Calculated properties

When the gas-phase dissociation GaMe3(SMe2) → GaMe2(SMe2) + CH3 is calculated with ωB97M-V//ωB97X-D3(BJ) (remark: not checked against measurements), the bond dissociation energy at 0 K is 3.30 eV.
We ran transition-state theory on ωB97M-V//PBE0-D3(BJ) on the gas-phase reaction WMe6 + H2O → WMe5(OH) + CH4 (remark: not checked against measurements; the barrier from the reactants' complex may be much higher) and found that its log10 of the rate per molecule in s⁻¹ under 100 Pa of the co-reactant (200 °C) is -3.1, its log10 of the rate per molecule in s⁻¹ under 100 Pa of the co-reactant (300 °C) is -2.2 and its log10 of the rate per molecule in s⁻¹ under 100 Pa of the co-reactant (400 °C) is -1.6.
When Ag-for-Ti substitution in amorphous Ti42C17N41 (mean across local environments, one per site) is calculated with RPBE on r2SCAN geometries (remark: not checked against measurements; a learned potential made the glass), the substitution energy (against bulk Ag and bulk Ti) is 4.51 eV.
When a surface Si atom (bonded to 4 O, and to N of the adsorbate; 1.5 Å below the adsorbate-free surface's top heavy atom) beside intact adsorbed NH3 on dehydrated a-SiO2 (strained, exposed Si sites, 1.4 free OH nm⁻²) (θ = 0.69 nm⁻²) is calculated with r2SCAN+rVV10 (remark: one small patch, and a learned potential made the glass; the surface is metastable, as it has a lower form), the shortest bond length Si-O is 1.69 Å, the longest bond length Si-O is 1.75 Å and the bond length Si-N (to the adsorbate) is 1.90 Å.
We ran RPBE on r2SCAN geometries on substitutional Ca solute on the Ir site at a coherent (111) twin boundary in iridium [Fm-3m, cubic] (remark: not checked against measurements; the reference site may not be converged) and found that its segregation energy (on the site nearest the fault plane, negative if bound) is -0.141 eV and its segregation energy (on the lowest site near the fault, negative if bound) is -0.138 eV.
We ran ωB97M-V//ωB97X-D3(BJ) on the gas-phase dissociation SnMe(vinyl) → Sn(vinyl) + CH3 (remark: not checked against measurements) and found that its bond dissociation energy at 0 K is 2.39 eV.
When tetragonal (P4mm) KNbO3(001) sandwiched between SrO-terminated SrIrO3(001) electrodes under short-circuit conditions (film: 17 cation layers, termination: NbO2, electrodes: SrIrO3 (cubic perovskite) strained to the film, model: abrupt single-domain) is calculated with RPBE on r2SCAN+rVV10 geometries (remark: not checked against measurements; sensitive to the k-mesh; carriers spilled into the film in r2SCAN+rVV10, so barriers and fields reflect a pinned band edge, not the interface), the out-of-plane electric field in the film (negative if it opposes the polarization) is -1.5 MV/cm.
When an O atom (bonded to 1 In and 2 Ga; 2.65 Å from the defect) at an O vacancy (charge 0; the missing O was bonded to 3 In; nearest metals In at 1.9 Å, In at 2.1 Å, In at 2.4 Å, Ga at 3.3 Å and Ga at 3.6 Å) in a-InGaZnO4 at a low density of 4.75 g/cm³ is calculated with r²SCAN (remark: not checked against measurements; a learned potential made the glass; with the core hole its sign may differ), the initial-state O 1s binding-energy shift (relative to its element's mean in the defect-free film) is 0.38 eV and the initial-state O 1s binding-energy shift (relative to the same atom without the defect) is -0.27 eV.
When tricarbonyl(cycloheptatriene)molybdenum adsorbed on a full inhibitor layer of aniline (bound by aniline → C6H6N* + ½ H2; 2.0 per nm²), less one molecule per cell, on bare W(110) (1.48 nm² cell) is calculated with transition-state theory on r2SCAN+rVV10 (remark: not checked against measurements; the adsorbed molecule has taken so much charge that it has all but reacted; with estimated vibrations), the Arrhenius activation energy of molecular desorption (250 °C) is 6.18 eV, the log10 of the prefactor of molecular desorption in s⁻¹ (250 °C) is 21.6, the log10 of the rate constant of molecular desorption in s⁻¹ (150 °C) is -52.0, the log10 of the rate constant of molecular desorption in s⁻¹ (250 °C) is -37.9 and the log10 of the rate constant of molecular desorption in s⁻¹ (350 °C) is -28.3.
We ran r2SCAN+rVV10 on the reaction Hf(hfac)2* + 2 F* → Hf vacancy + HfF2(hfac)2(g) at a top Hf atom (originally bonded to 6 F) on HfF4(100) (surface unit cell of 1.52 nm²) (remark: not checked against measurements; a state may be metastable; crowded by its periodic images) and found that its desorption energy of the etch product is 4.02 eV.
When SiMe3(OEt) adsorbed on amorphous Al2O3 with 7.2 OH per nm² (0.90 intact molecules per nm²) is calculated with rev-vdW-DF2//r2SCAN+rVV10 (remark: not checked against measurements; one small patch, and a learned potential made the glass; the surface is metastable, as it has a lower form), the adsorption energy (negative if bound) is -1.06 eV.
When a free-standing (101) slab of polar orthorhombic (Pca21) ZrO2 with 4 cation layers (polar c axis, F⁻ adsorption on the positive face and F-for-O substitution on the negative face, 1 of each per 37 Å² surface cell) is calculated with r2SCAN+rVV10 (remark: not checked against measurements), the polar displacement in the film's middle as a share of the bulk's (along the bulk's direction) is 96 %, the polar displacement of the cations relative to the anions in the film's middle (in-plane magnitude) is 0.171 Å and the polar displacement of the cations relative to the anions in the film's middle (toward the positive face) is 0.223 Å.